Calculated properties

* FeVF6 in #148, -2% biaxial strain in the (0001) plane: DFT (PBEsol) unit-cell edge length a 5.239 Å, cell parameter along the c axis 13.38 Å, ρ 3.459 g/cc, average distance from each atom to its closest neighbor 1.884 Å, d_min(F–first shell) 1.871 Å, maximum distance from F to its first-shell neighbors 1.970 Å